Crystal; Case; Method; Computed energy gap [eV]
Sb₄Se₃Te₃; nanosheet, uniaxially strained by +0.75% along a shortest lattice vector; HSE06@PBE; 0.92